At the PET-OMat-S (machine-learned potential) level, the HgCdS$_2$(100) surface in P$\bar{4}$m2, #115 (18.6 Å thin film) shows a surface energy σ of 0.26 J/m2.
According to r2SCAN, the (0001) surface of Ca4Au2Ge in R-3m (16.5 Å film) has a surface energy σ of 0.53 J/m2.
At the WC level, the PbMgSe$_2$(100) surface in C2/m, #12 (4.0 Å thin film) (remark: doubtful: it includes the strain energy of another functional's geometry) shows a surface energy σ of 0.44 J/m2.
According to r2SCAN, the Al$_5$NiSc$_3$(10$\bar{1}$0) surface in P$\bar{6}$2m, #189 (11.6 Å thin film) has a surface energy σ of 1.60 J/m2.
At the r²SCAN+D3(BJ)-ATM level, the Zn$_2$RbCsP$_2$(11$\bar{2}$0) surface in P$\bar{3}$m1, #164 (10.2 Å thin film) shows a surface energy σ of 0.51 J/m2.
At the r2SCAN level, the face-centered cubic Pd(111) surface (4.5 Å thin film) shows a surface energy σ of 1.54 J/m2. As measured, Pd (fcc, Fm-3m) has a mean surface energy of 2.1 J/m².
According to PBEsol+SOC, the Fe$_3$MnHf$_4$(110) surface in P4/mmm, #123 (4.4 Å thin film) has a surface energy σ of 2.25 J/m2.
According to HSE06, the VN(110) surface in I4$_1$md, #109 (5.6 Å thin film) (remark: doubtful: it includes the strain energy of another functional's geometry) has a surface energy σ of 3.37 J/m2.